Simulation summary

Formula  Symmetry  Case  Functional  Remark  Result  experiment
Ca2Pd3Si  R-3m  biaxially strained by +1% in the (11-20) plane  PET-OMat-S (machine-learned potential)  -  ΔE vs. the undeformed cell 1.999 meV per atom; average in-plane normal stress (+ tensile, − compressive) 1.681 GPa  -
ordered Na0.5Li0.5SnBr3  R3  using the NaLiSn2Cl6 cell parameters  PBEsol  -  calculated energy gap 2.5 eV  -
LiOTl  R-3m  -  LDA  -  me* 0.47 m_0  -
ScPt3Al2  P4/mmm  on the lattice of ScIr3Al2  HISS  -  calculated energy gap 0.0 eV  -
NaCuHgSnS4  I-4  on the lattice of AgCuHgSnS4  r2SCAN  -  minimum optical phonon frequency ω_min at the Γ point (imaginary modes negative) 35.42 cm⁻¹  -
IrRh2V  Ama2  -  WC  -  density of electronic states g(E) within roughly 0.2 eV on either side of the Fermi level 0.547 states/eV per atom  -
PdCo8  I4/mmm  +3% biaxial strain in the (001) plane  HSE06  doubtful: it relaxed to a cell whose proportions differ from the given one's by over 8%  density of electronic states g(E) within roughly 0.2 eV on either side of the Fermi level 0.452 states/eV per atom; spin polarisation of the electronic states near the Fermi level -58.38 %; highest spin moment of any atom 2.190 μ_B; ΔE vs. the undeformed cell 15.19 meV per atom; average in-plane normal stress (+ tensile, − compressive) -11.69 GPa  -
Bi2Ca  Cmcm  -  r2SCAN  -  density of electronic states g(E) within roughly 0.2 eV on either side of the Fermi level 0.317 states/eV per atom  -
Al2C4MoTi5  P3m1  -  PBEsol  -  minimum optical phonon frequency ω_min at the Γ point (imaginary modes negative) 75.32 cm⁻¹; phonon-limited in-plane resistivity ρab at 300 K 27.23 μΩ-cm; e-ph resistivity at 300 K (I ∥ c) 165.0 μΩ-cm; electron-phonon coupling constant λ 0.211; mean free path of electrons at 300 K 9.762 nm  -
ordered AlP0.25As0.5Sb0.25  P-4m2  using the Ga4PAs2Sb cell parameters  GFN1-xTB (tight binding)  without LO-TO splitting  highest optical phonon frequency at Γ 348 cm⁻¹  -
CuAgAl2C2O2Cl8  P1  -  r²SCAN+D3(BJ)  -  mean nearest-neighbour distance of Ag 2.052 Å  -
chalcopyrite AgGaS2  I-42d  -  PBE0  -  calculated minimum direct band gap 2.925 eV  band gap = 2.69 eV (chalcopyrite, 300 K, direct)
IrRh7  Fm-3m  -  PBEsol  without LO-TO splitting  highest optical phonon frequency at Γ 248 cm⁻¹  -
Al4CuRh  P3m1  -  HSE03  -  density of electronic states g(E) within roughly 0.2 eV on either side of the Fermi level 0.334 states/eV per atom  -
C3N3Ta2Ti4  P3m1  -  r²SCAN+SOC  -  average volume per atom 10 Å^3/atom  -
Ba4PPt  P2/m  biaxially strained by +0.5% in the (010) plane  PBEsol  -  density of electronic states g(E) within roughly 0.2 eV on either side of the Fermi level 0.678 states/eV per atom; ΔE vs. the undeformed cell 0.214 meV per atom; average in-plane normal stress (+ tensile, − compressive) 0.136 GPa  -
AgAlScSn  Pmmm  -  vdW-DF2  -  minimum optical phonon frequency ω_min at the Γ point (imaginary modes negative) 40.20 cm⁻¹  -
ordered HfPtSTe2.5Se0.5  Cm  -  HSE06  -  density of electronic states g(E) within roughly 0.4 eV on either side of the Fermi level 0.177 states/eV per atom  -
ordered Sn0.1Ge0.3Si0.6  Imm2  biaxially strained by -1.5% in the (100) plane  PBEsol  -  minimum optical phonon frequency ω_min at the Γ point (imaginary modes negative) 49.12 cm⁻¹  -
AlIrTa  P-62m  -  PBEsol  -  density of electronic states g(E) within roughly 0.2 eV on either side of the Fermi level 0.389 states/eV per atom; VRH shear modulus G 105.8 GPa; Hill-averaged Young's modulus 276.0 GPa; stiffness matrix element C11 388.2 GPa; stiffness matrix element C12 203.8 GPa; stiffness matrix element C13 140.1 GPa  -
CGa2O  R-3m  using the Al2CO cell parameters  MACE-MPA-0 (machine-learned potential)  without LO-TO splitting  highest optical phonon frequency at Γ 599 cm⁻¹  -
Mg2In2O5  R3m  +3% uniaxial strain along [0001]  HSE06  -  calculated energy gap 2.9 eV  -
B3P2Sb  P3m1  -  r2SCAN  -  average volume per atom 14 Å^3/atom  -
CoSc4  I4/m  biaxially strained by +1% in the (100) plane  PBEsol  -  minimum optical phonon frequency ω_min at the Γ point (imaginary modes negative) 82.93 cm⁻¹  -